With PET-OMAD-S (machine-learned potential), we obtain for CrB-type GeY (biaxially strained by -0.8% in the (001) plane) (remark: without LO-TO splitting) a highest-frequency Γ mode without LO–TO splitting of 210 cm^-1.
With PET-OMat-S (machine-learned potential), we obtain for Nb3Au2 in I4/mmm (+3% uniaxial strain along [100]) (remark: without LO-TO splitting) a highest-frequency Γ mode without LO–TO splitting of 231 cm^-1.
With r2SCAN+D3(BJ)-ATM, we obtain for half-Heusler GePtTi (remark: without LO-TO splitting) a highest-frequency Γ mode without LO–TO splitting of 252 cm^-1.
With DFT (r2SCAN), we obtain for tetragonal titanium rhodium germanide TiRh₂Ge₂ in I4/mmm (biaxially strained by +3% in the (001) plane, cell otherwise fixed) (remark: without LO-TO splitting) a highest-frequency Γ mode without LO–TO splitting of 309 cm^-1.
Calculations on rhombohedral B₃GaN₃P in R3m with DFT-PBEsol (remark: without LO-TO splitting) yield a highest-frequency Γ mode without LO–TO splitting of 1165 cm^-1.
With PET-OMat-S (machine-learned potential), we obtain for cubic intermetallic ZrTaV₄ in F4̄3m (remark: without LO-TO splitting) a highest-frequency Γ mode without LO–TO splitting of 305 cm^-1.
With PET-OMAD-S (machine-learned potential), we obtain for rhombohedral Hg₄Mg₃S₅Se₂ in R3m (remark: without LO-TO splitting) a highest-frequency Γ mode without LO–TO splitting of 355 cm^-1.
With DFT-PBEsol, we obtain for monoclinic chromium tantalum carbide Cr₂Ta₂C₃ in C2/m (biaxially strained by +3% in the (010) plane) (remark: without LO-TO splitting) a highest-frequency Γ mode without LO–TO splitting of 708 cm^-1.
Calculations on tetragonal calcium silver germanide CaAg₂Ge₂ in I4/mmm (ε_[110] = +2%, uniaxial) with DFT (r2SCAN) (remark: without LO-TO splitting) yield a highest-frequency Γ mode without LO–TO splitting of 257 cm^-1.
With rVV10, we obtain for triclinic Cl₄SeW in P1̄ (lattice fixed to that of WSCl₄) (remark: without LO-TO splitting) a highest-frequency Γ mode without LO–TO splitting of 367 cm^-1.
Calculations on tetragonal zirconium palladium antimonide Zr₂PdSb₃ in P4̄m2 with PET-MAD-S 1.6 (machine-learned potential) (remark: without LO-TO splitting) yield a highest-frequency Γ mode without LO–TO splitting of 187 cm^-1.
Calculations on tetragonal ordered AgCl₀.₇₅Br₀.₂₅ in I4̄2m with DFT (r2SCAN) (remark: without LO-TO splitting) yield a highest-frequency Γ mode without LO–TO splitting of 195 cm^-1.
Calculations on orthorhombic Au₂PRbSe₄ in I222 (P = 1.5 GPa) with SOGGA (remark: without LO-TO splitting) yield a highest-frequency Γ mode without LO–TO splitting of 421 cm^-1.
Calculations on Y3Tl3ZrTe8 in R-3m with DFT-PBEsol (remark: without LO-TO splitting) yield a highest-frequency Γ mode without LO–TO splitting of 187 cm^-1.
With DFT-PBEsol, we obtain for trigonal Cd₂MgS₂Te in P3m1 (P = 6 GPa) (remark: without LO-TO splitting) a highest-frequency Γ mode without LO–TO splitting of 354 cm^-1.
With DFT-PBEsol, we obtain for tetragonal intermetallic Lu₂PdAg in P4/mmm (ε_[110] = +1.5%, uniaxial) (remark: without LO-TO splitting) a highest-frequency Γ mode without LO–TO splitting of 129 cm^-1.